Computed values

In5GaP5Sb (Pmm2) / r2SCAN+D3(BJ)-ATM / calculated maximum bandgap in the neighbourhood of the Fermi energy 0.515 eV / calculated HOMO-LUMO gap 0.515 eV
In2Ga2BAs5 (Cm), (010) face, 4.0 Å film / PBEsol / calculated band-gap energy 1.37 eV
Sc5FeZn4 (P4/mmm) / HSE06 (remark: doubtful: it includes the strain energy of another functional's geometry) / formation energy from the elements -0.25 eV/atom
CaMnRhP2 (I-4m2), neutral Mn-on-P antisite defect (Mn_P), 25-atom cell, from the pure elements / HSE06 (remark: doubtful: it includes the strain energy of another functional's geometry) / formation enthalpy -4.44 eV